Compound; Symmetry; Case; Method; Density of states within about 0.2 eV of the Fermi level [states/eV per atom]
RuNiGe₂ (100) surface; P2₁; 9.4 Å thick film; PBE; 0.571
L12 PtAu₃; -; -; WC; 0.470